Computed values

Task: estimate the HSE06 ΔSCF on r2SCAN+rVV10 geometries result for a Sb atom (in C2H7NSSb; bonded to N and S, and to O of the surface) of the adsorbed product of the step O-Sb(NMe2)2* + H2S → O-Sb(NMe2)(SH)* + HNMe2 (earlier: Sb(NMe2)3 binds at O-H and loses NMe2 as HNMe2) on α-cristobalite SiO2(101) with 4.9 single silanols per nm² (coverage 0.61 per nm²) (remark: not checked against measurements; the product may have lower forms; less sure, as electrons probably drifted into a level that the hole pulls down).
Answer: core-level Sb 3d5/2 binding-energy shift (relative to Sb bonded to 3 N in gaseous Sb(NMe2)3) 1.23 eV